Within rev-vdW-DF2, the band of the Zr-O stretch of OH bonded to Zr (the lower in wavenumber of 2 such; 2 modes per cell) at the reacting site before the step Zr-O-H* + Hf(NMe2)4 → Zr-O-Hf(NMe2)3* + HNMe2 (earlier: ZrCl4 binds at O-H and loses Cl as HCl, then H2O replaces the grafted group's Cl with OH, releasing HCl (three times)) on α-cristobalite SiO2(101) with 4.9 single silanols per nm² (1.6 nm² cell) is found to have an average interatomic distance in the bonds that stretch of 2.034 Å.